Relaxed structures from a DFT study of atomic H adsorbed on Ir(211) precovered with 5.5 H per nm²

They can include metastable forms and reference structures, such as a clean host or a free molecule. Learned potentials proposed many of the starting structures, and made any amorphous part.

A slab (H11Ir120), relaxed in rev-vdW-DF2 with the first 60 atoms held:
131
Lattice="13.643 0 0 -2.7286 13.3674 0 0 0 22.5" pbc="T T F"
Ir 6.822 0 6
Ir -0.273 1.337 6
Ir 6.276 2.674 6
Ir -0.819 4.01 6
Ir 5.73 5.347 6
Ir -1.364 6.684 6
Ir 5.184 8.02 6
Ir -1.91 9.357 6
Ir 4.639 10.694 6
Ir -2.456 12.031 6
Ir 2.183 0.446 6.788
Ir 8.732 1.782 6.788
Ir 1.637 3.119 6.788
Ir 8.186 4.456 6.788
Ir 1.091 5.792 6.788
Ir 7.64 7.129 6.788
Ir 0.546 8.466 6.788
Ir 7.094 9.803 6.788
Ir 0 11.139 6.788
Ir 6.549 12.476 6.788
Ir 11.187 0.891 7.575
Ir 4.093 2.228 7.575
Ir 10.642 3.565 7.575
Ir 3.547 4.901 7.575
Ir 10.096 6.238 7.575
Ir 3.002 7.575 7.575
Ir 9.55 8.912 7.575
Ir 2.456 10.248 7.575
Ir 9.004 11.585 7.575
Ir 1.91 12.922 7.575
Ir 0 0 8.363
Ir 6.549 1.337 8.363
Ir -0.546 2.674 8.363
Ir 6.003 4.01 8.363
Ir -1.091 5.347 8.363
Ir 5.457 6.684 8.363
Ir -1.637 8.02 8.363
Ir 4.912 9.357 8.363
Ir -2.183 10.694 8.363
Ir 4.366 12.031 8.363
Ir 9.004 0.446 9.151
Ir 1.91 1.782 9.151
Ir 8.459 3.119 9.151
Ir 1.364 4.456 9.151
Ir 7.913 5.792 9.151
Ir 0.819 7.129 9.151
Ir 7.367 8.466 9.151
Ir 0.273 9.803 9.151
Ir 6.822 11.139 9.151
Ir -0.273 12.476 9.151
Ir 4.366 0.891 9.938
Ir 10.914 2.228 9.938
Ir 3.82 3.565 9.938
Ir 10.369 4.901 9.938
Ir 3.274 6.238 9.938
Ir 9.823 7.575 9.938
Ir 2.729 8.912 9.938
Ir 9.277 10.248 9.938
Ir 2.183 11.585 9.938
Ir 8.732 12.922 9.938
Ir 13.341 1.329 10.714
Ir 6.248 2.669 10.716
Ir 12.792 4.004 10.716
Ir 5.702 5.341 10.715
Ir 12.245 6.679 10.716
Ir 5.156 8.015 10.715
Ir 11.703 9.355 10.714
Ir 4.612 10.69 10.716
Ir 11.159 12.025 10.71
Ir 4.066 13.363 10.716
Ir 2.144 0.44 11.459
Ir 8.703 1.779 11.465
Ir 1.592 3.111 11.469
Ir 8.157 4.45 11.469
Ir 1.044 5.784 11.468
Ir 7.612 7.121 11.464
Ir 0.501 8.458 11.468
Ir 7.064 9.794 11.46
Ir -0.037 11.131 11.459
Ir 6.518 12.473 11.461
Ir 11.196 0.891 12.279
Ir 4.101 2.231 12.267
Ir 10.649 3.564 12.282
Ir 3.55 4.906 12.266
Ir 10.103 6.24 12.282
Ir 3.004 7.572 12.265
Ir 9.558 8.915 12.28
Ir 2.465 10.25 12.267
Ir 9.017 11.587 12.275
Ir 1.912 12.923 12.262
Ir 6.545 1.335 13.127
Ir -0.517 2.67 13.146
Ir 5.997 4.009 13.124
Ir -1.059 5.354 13.15
Ir 5.462 6.687 13.115
Ir -1.611 8.035 13.146
Ir 4.91 9.361 13.129
Ir -2.176 10.704 13.119
Ir 4.364 12.027 13.13
Ir -2.719 13.361 13.119
Ir 8.954 0.437 13.774
Ir 1.91 1.769 13.786
Ir 8.408 3.108 13.779
Ir 1.374 4.456 13.786
Ir 7.864 5.784 13.778
Ir 0.827 7.133 13.786
Ir 7.319 8.458 13.773
Ir 0.267 9.816 13.786
Ir 6.774 11.13 13.771
Ir -0.292 12.473 13.781
Ir 4.279 0.88 14.529
Ir 3.742 3.536 14.53
Ir 2.646 8.908 14.529
Ir 2.099 11.563 14.528
Ir 8.61 12.883 14.549
Ir 10.796 2.189 14.575
Ir 10.24 4.876 14.574
Ir 3.206 6.225 14.552
Ir 9.7 7.565 14.575
Ir 9.151 10.239 14.55
H 12.554 2.582 14.807
H 11.996 5.237 14.813
H 11.47 7.901 14.806
H 3.966 4.988 15.599
H 3.422 7.66 15.599
H 9.346 11.656 15.64
H 2.309 13.004 15.587
H 11.354 0.902 15.698
H 10.673 3.568 15.731
H 10.128 6.248 15.731
H 9.706 8.968 15.699
